DFT results

According to PBEsol, ZnO (P42/mnm, no. 136) has a theoretical band gap of 0.7 eV. As measured, ZnO (P63mc) has a band gap of 3.2 eV (300 K).
According to PBEsol, WTi3O8 (P2/m, no. 10) (under 7.5 GPa) has a longest distance from Ti to its first shell of neighbours of 1.982 Å and a change in volume of -2.937 %.